fcc Ir [Fm-3m], Co on Ir's site by RPBE → local magnetic moment on the solute atom 1.6 μ_B, difference in total spin moment between the defective and perfect supercells, M(defect) − M(perfect) 2.0 μ_B
In_Sn in free-standing puckered monolayer SnSe by r2SCAN+rVV10 → most stable charge state for E_F at midgap -1 e
amorphous InGaZnO4 of low density (4.75 g/cm³), H atom (neighbours In at 1.83 Å (which has 4 O), In at 2.16 Å (4 O), In at 2.21 Å (5 O); nearest O at 2.55 and 2.81 Å) at an O vacancy holding one H (charge +1; as H on metal; the missing O was bonded to 3 In; nearest metals In at 1.9 Å, In at 2.1 Å, In at 2.1 Å, Zn at 3.2 Å and Zn at 3.4 Å) by LAK on r2SCAN geometries (remark: such values missed their lab check, which had only other elements; a learned potential made the glass) → C_Q(²H) 0.048 MHz, EFG tensor asymmetry 0.67
amorphous Si₃N₄ with surface densities of 4.3 NH₂ and 4.3 NH per nm², reaction RuO4 → RuO4* (in which the surface's Si-N bond parts) at a full inhibitor layer of benzotriazole (bound by benzotriazole + NH2* → C6H4N3* + NH3; 3.4 per nm²), less one molecule per cell,, 1.16 nm² supercell, gas pressure 10 Pa by transition-state theory on HSE06-D3(BJ)//r2SCAN+rVV10 (remark: not checked against measurements; from a constrained structure, not a true saddle; its edge-sharing tetrahedra may be unusually reactive; one patch of a glass that a learned potential made; the slab has a lower form; with estimated vibrations) → log10 k_fwd (k_fwd in s⁻¹, adsorbed reactant) at 250 °C -25.9
amorphous indium gallium zinc oxide with an atomic ratio of In:Ga:Zn = 5:1:3, O atom (bonded to 3 In and 1 Zn; 3.82 Å from the defect) at interstitial H (charge -1; as a hydroxyl; nearest metals In at 2.4 Å, In at 2.6 Å, In at 2.6 Å, Ga at 2.7 Å and In at 3.0 Å) by HSE06 on r2SCAN geometries (remark: such values missed their lab check; a learned potential made the glass; the structure isn't a minimum in HSE06; it may ionize in a larger cell; metals trap two of the electrons, and in HSE06 such forms are almost never as stable as charge +1) → ¹⁷O quadrupolar coupling constant C_Q -1.79 MHz
gaseous tBuCOOH⁺, doublet, cation of: pivalic acid by ωB97X-D3(BJ) → Hirshfeld q_min(CH₃) 0.12 e, max. signed Hirshfeld charge on one CH₃ group 0.16 e, lowest charge from Hirshfeld population analysis on any C site without bonds to H 0.06 e, highest Hirshfeld atomic charge of any C without C–H bonds 0.31 e, net charge on the OH group from Hirshfeld population analysis 0.20 e, Hirshfeld charge of the O atom with no attached H 0.00 e
gas-phase reaction Ti(tBu)4 → TiH(tBu)3 + Me2C=CH2 by PBE0-D3(BJ) → imaginary frequency of the transition state (absolute value) 105 cm-1, R_TS(C-H) for bond breaking 1.959 Å, R_TS(Ti-C) for bond breaking 2.940 Å, Ti-H distance of the forming bond at the TS 1.680 Å
dried a-SiO₂ with strained, exposed Si atoms and 1.4 free OH groups per nm², F atom (bonded to Si of the surface; level with the adsorbate-free surface's top heavy atom) of reacted F2 (split into 2 × F (on Si)), coverage 0.69 × 10¹⁴ cm⁻² by r2SCAN ΔSCF on r2SCAN+rVV10 geometries (remark: its lab check passed, but had no case like this; one small patch, and a learned potential made the glass; the surface is metastable, as it has a lower form; other products may be lower) → F 1s core-electron binding energy (CEBE) from the adsorbate-free substrate's vacuum level on a scale anchored to one measured line 692.29 eV
MgO, Ni interstitial, with 1 × 10²⁰ cm⁻³ of charge-neutral defects by r2SCAN + T-matrix and Boltzmann transport (remark: this method missed its lab check; rough, as an atom is too loosely held to be harmonic) → thermal conductivity (lattice part, 200 K) 39.2 W/m·K, thermal conductivity (lattice part, 400 K) 25.6 W/m·K, thermal conductivity (lattice part, 600 K) 18.1 W/m·K
bare ruthenium(0001), trimethylaluminium adsorbed on a full inhibitor layer of bis(dimethylamino)dimethylsilane (bound by SiMe2(NMe2)2 → SiC6H17N2* + ½ H2; 1.9 per nm²), slab cell with a surface area of 1.57 nm² by transition-state theory on rev-vdW-DF2//r2SCAN+rVV10 (remark: not checked against measurements; with estimated vibrations) → Arrhenius desorption activation energy of the intact molecule at 250 °C 0.96 eV, decadic logarithm of the molecular desorption rate constant in s⁻¹ at 150 °C 7.1, decadic logarithm of the molecular desorption rate constant in s⁻¹ at 250 °C 9.3, decadic logarithm of the molecular desorption rate constant in s⁻¹ at 350 °C 10.7
gas-phase dissociative electron attachment e⁻ + CH2=CMeCOOMe → CH3OCO + CH3CCH2⁻, parent molecule: methyl methacrylate by PBE0-D3(BJ)//ωB97X-D3(BJ) (remark: not checked against measurements) → minimum energy thermochemically required for the reaction at 0 K 3.77 eV
bare RuAl(110), C atom (bonded to H and 2 C, and to Ru of the surface; one of 2 alike) of intact adsorbed pyrrole, coverage 1.00 per nm² by r2SCAN ΔSCF on r2SCAN+rVV10 geometries (remark: not checked against measurements) → core-level C 1s binding-energy shift (relative to C bonded to H and 2 C in gaseous pyrrole, after adding the adsorbate-free surface's work function) -1.04 eV, initial-state part of the C 1s shift (relative to C bonded to H and 2 C in gaseous pyrrole, after adding the adsorbate-free surface's work function) 2.03 eV, final-state (screening) part of the C 1s shift (relative to C bonded to H and 2 C in gaseous pyrrole, after adding the adsorbate-free surface's work function) -3.07 eV
the gas-phase abstraction SiF4 + H → SiF3 + HF by transition-state theory with Eckart tunneling on ωB97M-V//ωB97X-D3(BJ) → log₁₀ reaction probability per collision (100 °C, high-pressure limit) -26.7, log₁₀ reaction probability per collision (200 °C, high-pressure limit) -21.3, log₁₀ reaction probability per collision (300 °C, high-pressure limit) -17.8, log₁₀ reaction probability per collision (400 °C, high-pressure limit) -15.3
wurtzite GaN with Be on 16.7% of the cation sites and Sn on 16.7% of the cation sites, stress-free, one quasi-random Ga32Be8Sn8N48 cell, lowest unconstrained path found for polarization reversal in 48 formula units by HSE06 on r2SCAN+rVV10 geometries (remark: not checked against measurements) → switching barrier E_b 91.3 meV per formula unit
gas-phase reaction [WI5]2 → 2 WI5 by PBE0-D3(BJ) (remark: not checked against measurements; a ground state's spin is unsure) → heat of dissociation at 298 K 75.5 kJ mol⁻¹, reaction entropy change at 298 K, 1 bar 227 J/(mol K)
bare molybdenum(110), reaction C5H14NSi* + H2O → SiMe3(NMe2) + OH* at a full inhibitor layer of (dimethylamino)trimethylsilane (bound by SiMe3(NMe2) → SiC5H14N* + ½ H2; 2.0 per nm²), 1.54 nm² supercell, gas pressure 10 Pa by transition-state theory on optB88-vdW//r2SCAN+rVV10 (remark: r2SCAN+rVV10 missed its lab check on layers' densities and losses; includes a rearrangement of the surface; the loss may only thin the layer) → base-10 logarithm of the per-site net rate in s⁻¹ at 150 °C, assuming no competing reactions 0.3, base-10 logarithm of the per-site net rate in s⁻¹ at 250 °C, assuming no competing reactions 0.5, base-10 logarithm of the per-site net rate in s⁻¹ at 350 °C, assuming no competing reactions 0.7, base-10 logarithm of the per-site net rate in s⁻¹ at 450 °C, assuming no competing reactions 0.9